First-principles data

- tetragonal WGeSi (I4mm, No. 107), (110) facet, 6.9 Å film: PW91 vacuum work function 4.3 eV
- ZrSnSSe3 (Cm), sheet, 1 layer: DFT (LDA) (remark: doubtful) vacuum work function 6.0 eV
- orthorhombic TiSiGe (F222, No. 22), (110) facet, 4.3 Å film: DFT (r2SCAN) vacuum work function 3.9 eV
- hexagonal WTiN₂ (P6̄m2, No. 187), (112̄0) facet, 4.3 Å film: DFT-PBE vacuum work function 4.0 eV
- platinum, (001) facet, 7.9 Å film: DFT (LDA) vacuum work function 6.1 eV; vs observed: Pt (Fm-3m): work function 5.32 eV (effective work function)
- monoclinic SnNbSe₂Te₂ (P2/m, No. 10), 2D slab, 1 layer: rev-vdW-DF2 vacuum work function 5.4 eV
- monoclinic VMo₂S₄Se₂ (Cm, No. 8), 2D slab, 1 layer: PBE+D3(BJ) (remark: doubtful) vacuum work function 5.4 eV
- nickel monosilicide, thin film exposing the (001) face, about 8 Å thick, with Ti for the outermost Ni: DFT-PBE vacuum work function 3.7 eV
- cubic ordered Cs₀.₂₅Rb₀.₇₅ (Fm3̄m, No. 225), (110) facet, 8.0 Å film: DFT-PBEsol vacuum work function 2.2 eV
- orthorhombic MoW₂Si₆ (Immm, No. 71), (001) facet, 14.5 Å film: DFT-PBE vacuum work function 4.9 eV
- WNi (P4/mmm), (110) surface, 7.5 Å film: AM05 vacuum work function 4.0 eV
- orthorhombic ordered TaW₁.₅Mo₀.₅ (Cmm2, No. 35), (010) facet, 9.1 Å film: optB88-vdW vacuum work function 5.0 eV
- TiSi2-type titanium digermanide, (010) facet, 8.5 Å film: r2SCAN+rVV10 vacuum work function 4.6 eV
- β-AgLi (Pm3̄m, No. 221), (110) facet, 17.6 Å film: DFT-PBEsol vacuum work function 3.5 eV
- orthorhombic NiCoW₂ (Pmmm, No. 47), (110) facet, 8.7 Å film: DFT-PBE vacuum work function 5.1 eV
- WNbS₃Se, neutral missing niobium atom in a sheet, 36-atom cell: DFT-PBE (remark: doubtful) vacuum work function 5.8 eV
- Ga (Cmce), (001) surface, 6.7 Å film: rSCAN vacuum work function 4.4 eV; vs observed: Ga (Cmce): work function 4.32 eV (polycrystal, photoelectric effect)
- orthorhombic NiFe₃ (Cmmm, No. 65), (010) facet, 5.8 Å film: DFT-PBEsol vacuum work function 4.9 eV
- monoclinic SnSiS₂Te₂ (Pm, No. 6), 2D slab, 2 layers: PBE+D3(BJ) (remark: doubtful) vacuum work function 5.2 eV
- TaSiAs (P4/nmm), (100) surface, 5.2 Å film: DFT (r2SCAN) vacuum work function 4.8 eV
- rhombohedral Ta₂CAl (R3̄m, No. 166), (112̄0) facet, 7.7 Å film: MS2 vacuum work function 3.8 eV
- Bi₂Sb₂SeTe₅, neutral antisite tellurium on the bismuth sublattice in a sheet, 20-atom cell: DFT-PBEsol (remark: doubtful) vacuum work function 4.6 eV
- CrVP2 (Imm2), (010) surface, 7.9 Å film: WC (remark: doubtful) vacuum work function 4.8 eV
- hcp copper, (0001) facet, 16.6 Å film: SCAN vacuum work function 4.9 eV; vs observed: Cu (Fm-3m): work function 4.65 eV (clean metal electrode)
- orthorhombic nickel monogermanide, (010) facet, 7.0 Å film: DFT-PBEsol vacuum work function 4.6 eV
- hexagonal Hg₃Li (P6₃/mmc, No. 194), (0001) facet, 4.8 Å film: DFT (r2SCAN) vacuum work function 3.7 eV
- Ti2HgSn (Pmmm), (110) surface, 7.3 Å film: DFT (r2SCAN) vacuum work function 4.2 eV
- IrCo2 (C2/c), (001) surface, 8.3 Å film: DFT-PBE vacuum work function 5.2 eV
- bcc elemental chromium, (111) facet, 7.3 Å film: WC vacuum work function 4.3 eV; vs observed: Cr (Im-3m): work function 4.37 eV (clean surface)
- cubic thorium dodecaboride (Fm3̄m, No. 225), (001) facet, 3.8 Å film: DFT (r2SCAN) vacuum work function 5.0 eV
- BaPb (Cmcm), (010) surface, 19.4 Å film: DFT-PBE vacuum work function 2.1 eV
- Sn₂Pt, thin film exposing the (111) face, about 11 Å thick, with In for the outermost Sn: DFT-PBE vacuum work function 4.1 eV